an MFM capacitor at 0 V (ferroelectric: Pca21 Hf₀.₅Zr₀.₅O₂ (111), both electrodes: Pt (111)) (8 cation planes thick, ordered alloy, fcc Pt strained to fit the film, abrupt single-domain model, polarization counted from cubic fluorite, at the interface that the polarization points toward) was studied in r²SCAN+rVV10 (remark: not checked against measurements; an electrode reconstructed), where its areal density of Zr(film)–Pt(electrode) contacts equals 13.3 per nm², its shortest distance from a film zirconium atom to an electrode platinum atom equals 2.88 Å and its ⟨d⟩ of Zr(film)–Pt(electrode) contacts equals 3.25 Å.